Computed values

Q: What does r²SCAN give for BaLa2CoS5 in #140?
A: The La quadrupolar coupling constant C_Q (absolute value) is 22.8 MHz, the La NQR frequency ν_NQR (highest line) is 4.82 MHz, the main component V_zz of the EFG tensor at Co is -4.11 ×10²¹ V/m², the quadrupole asymmetry parameter for cobalt is 0.00, the Co quadrupolar coupling constant C_Q (absolute value) is 41.7 MHz and the Co NQR frequency ν_NQR (highest line) is 8.95 MHz.